First-principles data

| Compound | Symmetry | System | Functional | Half the trace of the surface stress tensor (tensile positive) [N/m] |
|---|---|---|---|---|
| Al₂TeSe₄(101) surface | I4/m, No. 87 | top layer Se, then Al, Se and Te | r2SCAN+rVV10 | -0.3 |
| Ga₃Bi₅Cl₁₂(0001) surface | R3̄c, No. 167 | top layer Bi, then 3 Cl | r2SCAN+rVV10 | 0.3 |